Computed values

Task: estimate the DFT-r2SCAN result for PtNbTiHf in P4mm.
Answer: hyperbolic spectral bandwidth Δ(ħω) 0.00 eV and absorptive part ε_2 of the interband dielectric function averaged from 800 to 2500 nm 48

Task: estimate the DFT-r2SCAN result for SnZn5Ag4 in Immm.
Answer: hyperbolic spectral bandwidth Δ(ħω) 0.00 eV and absorptive part ε_2 of the interband dielectric function averaged from 800 to 2500 nm 42